Calculated properties

## a-In–Ga–Zn–O with cation ratio In:Ga:Zn = 1:4:1, O atom (bonded to 1 In, 1 Ga and 1 Zn; 2.52 Å from the defect) at an O vacancy (charge +2; the missing O was bonded to 2 In and 1 Ga; nearest metals In at 2.3 Å, Ga at 2.7 Å, In at 2.8 Å, Ga at 3.1 Å and Ga at 3.3 Å)
r²SCAN results
remark: such values missed their lab check; a learned potential made the glass; the sign means little, as η is near 1
oxygen-17 quadrupolar coupling C_Q: 4.40 MHz
electric field gradient asymmetry parameter: 0.95

## clean Ge(111)-2x2, adatom model, reaction Ge2H6(g) → Ge2H5* + H* (dissociative adsorption; Ge2H5 goes to the Ge adatom and H to the Ge rest atom) at an adatom and the nearest rest atom (bare Ge and bare Ge), A = 1.66 nm² per surface cell
RPBE//r2SCAN+rVV10 results
remark: r2SCAN+rVV10 missed its lab check on barriers; a lower path may exist
forward reaction barrier from the adsorbed state: 1.04 eV
ΔE‡ measured from the infinitely separated reactants: 1.23 eV
activation energy of the reverse reaction: 1.67 eV
overall reaction barrier, maximum energy rise from any state to a subsequent state: 1.23 eV

## ZrSiO4 [I41/amd], vanadium (V, which isn't a vacancy) on Si's site
DD-RSH-CAM results
V–O nearest-neighbour bond length for charge -2: 1.92 Å
vanadium displacement from the lattice site in the -2 charge state: 0.01 Å
V–O nearest-neighbour bond length for charge -3: 1.91 Å
vanadium displacement from the lattice site in the -3 charge state: 0.03 Å

## α-cristobalite SiO₂(101) with 4.9 single Si-OH groups per nm², reaction O-Sb(NMe2)2* + H2O → O-Sb(NMe2)(OH)* + HNMe2 (co-reactant's ligand exchange; following O-H* + Sb(NMe2)3 → O-Sb(NMe2)2* + HNMe2; the grafted Sb is bonded to one O of the surface), A = 1.63 nm² per surface cell
ωB97M-V//r2SCAN+rVV10 results
remark: not checked against measurements; other bonds change too
energy of reaction between isolated reactants and isolated products: -0.25 eV
reaction energy to the adsorbed product state, referenced to the separated reactants, before desorption: -0.59 eV
desorption energy of the gas-phase product: 0.34 eV

## subsurface C interstitial at the Al-terminated Al₃Ta(110) surface, C coverage of 1.4 atoms/nm², most favorable site 2.15 to 5 Å beneath the surface
RPBE on rescaled rev-vdW-DF2 geometries results
remark: the same calculation in rev-vdW-DF2 missed its lab check on pure metals
energy of absorption of carbon with respect to gaseous CH₄ minus 2 H₂ (negative when exothermic): 2.68 eV
energy with respect to surface-adsorbed C: -0.32 eV

## Mo [Im-3m], ordered alloy with Be on 1 of 16 Mo sites, neutral Mo15Be cell of symmetry Pm-3m, in tension along [100], other stresses relaxed
RPBE results
remark: not checked against measurements; earlier instabilities weren't tested
ideal tensile strength σ_ideal at the first Cauchy stress maximum: 23.1 GPa
engineering strain at the peak of the tensile stress–strain curve: 12.5 %
relative change in ideal tensile strength (ITS) compared with the undoped material: -15.6 %

## Si (silicon) [Fd3̄m], Ge interstitial at the Lomer dislocation, Burgers vector 1/2⟨110⟩, line along ⟨110⟩, glide plane (001), core structure: 5/7 ring, one defect per 15.4 Å of line
r²SCAN results
remark: this method missed its lab check; the crystal between the cell's cores is strongly sheared
defect–dislocation binding energy at EF = EV + 0.21 eV, positive for attraction: 2.07 eV
defect–dislocation binding energy at EF = EV + 0.54 eV, positive for attraction: 2.61 eV

## the gas-phase ligand exchange B(CH2CH3)2(CH3) + Zn(C2H5)2 → B(CH2CH3)3 + Zn(C2H5)(CH3)
ωB97X-D3(BJ) results
singlet TS entropy with respect to the isolated reactants (step 2 of 2, 298 K, 1 bar): -211.9 J/(mol K)
ΔZPE‡ relative to separated reactants (singlet path, step 2 of 2): 9.5 kJ mol⁻¹

## cleavage of HCO* into CH* and O* on Al/Cu-terminated η2-CuAl(001) (setting with b shortest and a longest)
rev-vdW-DF2 results
remark: this method missed its lab check
transition-state energy relative to the adsorbed reactant: 0.62 eV

## adsorbate-free Ru(0001) surface, ordered monolayer of the thiol C6H6S (R-SH → RS* + ½ H2, R = phenyl), areal density 3.97 nm⁻², 2-molecule supercell
r2SCAN+rVV10 on rev-vdW-DF2 geometries results
remark: not checked against measurements; a ring has leant over, and binds through its carbons
monolayer formation energy per molecule from the uncoated substrate and the vapor (negative values favorable): -2.79 eV

## exchange reaction TaH(CH₃)₃Cl(g) + BH₃(g) → TaH₂(CH₃)₃(g) + BH₂Cl(g)
collision-limit rate theory on PW6B95-D3(BJ)//ωB97X-D3(BJ) results
remark: not checked against measurements; no saddle was found, and the real rate may be far lower; the pair may be trapped as a complex
decadic logarithm of an upper limit on the reaction rate constant in cm³ per molecule per second at 100 °C in the high-pressure limit: -18.9
decadic logarithm of an upper limit on the reaction rate constant in cm³ per molecule per second at 200 °C in the high-pressure limit: -16.5
decadic logarithm of an upper limit on the reaction rate constant in cm³ per molecule per second at 300 °C in the high-pressure limit: -15.0
decadic logarithm of an upper limit on the reaction rate constant in cm³ per molecule per second at 400 °C in the high-pressure limit: -13.9

## HCO adsorbed on Ir(211) precovered with 1.6 (Cp) per nm², 1.82 nm² cell
RPBE//rev-vdW-DF2 results
remark: the same calculation in rev-vdW-DF2 missed its lab check on clean surfaces; the clean surface's cell may differ in width
ΔΔE_ads vs. clean surface (positive = weaker binding): 0.05 eV

## dissociation step Br₂* → 2Br* on the Si-terminated t-WSi₂(112) surface
RPBE//rev-vdW-DF2 results
remark: no saddle, as the path falls straight to the products; a reactant or product has no intact minimum
maximum energy along the proposed reaction path, relative to the gas-phase reactant: -0.94 eV

## elementary step SiH₂Cl₂* → SiH₂Cl* + Cl* on the Si-terminated (110) surface of Mo₃Si at a preadsorbed Si coverage of 8.9 nm⁻², in-plane cell area 1.35 nm²
RPBE//rev-vdW-DF2 results
reverse activation barrier from the separately adsorbed products: 1.30 eV
TS energy vs. gas-phase reactant: 0.95 eV

## substitutional Cl at the O site in a-InGaZnO with In:Ga:Zn = 3:1:1
DD-PBE0 results
remark: a learned potential made the glass; not checked against measurements; a lower hop is often missed; one hop doesn't show how mobile it is
standard deviation over sites of the lowest single-hop barrier for Cl migration, charge +1: 0.88 eV

## zinc-blende SiGe [F-43m], Cd on Si's site, an ordered alloy, charge 0, spin 1, about C3v symmetry, nucleus: Si with 4 Ge at 2.37 to 2.41 Å, 4.79 Å from the atom with the most spin, mean of 3 alike
HSE results
remark: the ground state is unsure; probably depends on the cell's size
spin density integrated over the atom's Voronoi cell: 0.014 electrons
s-projected spin magnetization within the atom's PAW sphere: 0.001 electrons
local p-channel spin population (PAW-sphere projection): 0.007 electrons